Simulation summary

* Cd2SSe [P-4m2], P-4m2 order with 33% unlike pairs: Stillinger-Weber (force field) V/N 26.2 Å^3/atom